Simulation summary

Formula & Symmetry & System & Method & Remark & Result \\
\hline
Cu₂HfSe₃ & C2/m & temperature: 900, bands: hse06, carriers: holes, doping: 19 & phonons at Γ and the response to a field (r2SCAN) & - & εs (AMSET input) 14.6; effective POP energy 22 meV \\
Ba₂Hg₃S₂ & P4/nmm & - & DFT-r2SCAN & with spin-orbit coupling & energy relative to competing phases 78 meV/atom \\
ErZr₃Ru₄(110) surface & Im-3m & - & DFT-r2SCAN & - & γ_surf 2.2 J/m² \\
AgCd₂AsI₂ & I-4m2 & temperature: 600 & PET-MAD, anharmonic (SCPH), on a structure that the potential relaxed and DFT didn't & - & static frequency of the softest supercell mode at 600 K from SCPH with an MLIP 10 cm⁻¹; SCPH static frequency of the lowest cell-doubling phonon at 600 K with an MLIP 15 cm⁻¹; static frequency of the lowest Γ-point optical phonon at 600 K from SCPH with a machine-learned potential 23 cm⁻¹; static-limit frequency of the softest q = 0 optical phonon (if polar) at 600 K from SCPH with a machine-learned force field 23 cm⁻¹; σ^A (600 K, SCPH, MLIP, incl. zero-point motion) 0.47; equilibrium volume at 600 K (SCPH, MLIP) 34.97 Å3/atom \\
Cd4SeS3 & I-42m & - & DFT-HSE06 & - & atomic volume 26 Å3/atom \\
PbSn₂O₆ & P321 & - & DFT-HSE06 & - & calculated lowest direct bandgap 1.61 eV; bandgap calculated with spin–orbit coupling (SOC) 1.59 eV \\
Ag₂CdTiTe₄ & I-42m & temperature: 300, bands: hse06, carriers: holes, doping: 19 & strained cells' stresses (r2SCAN) & - & longitudinal elastic constant supplied to AMSET 56 GPa \\
CuBe₄CoO₆ & P-3m1 & - & r2SCAN+U & - & net magnetic moment μ 0.0 μB/atom \\